{"formula": "ZrMoTe8", "sg": "P422", "xc": "AM05", "density of states within about 0.2 eV of the Fermi energy [states/eV per atom]": 0.323}
{"formula": "orthorhombic RuNiSi2", "sg": "Pmn21, no. 31", "case": "(100) face, thickness t = 9.0 Å", "xc": "DFT-HSE06", "calculated E_gap [eV]": 0.00}